Computed values

compound, symmetry, method, average distance from Pb to its 2 nearest neighbors [Å]
orthorhombic PbSn3Ir, Aem2, DFT (r2SCAN), 2.903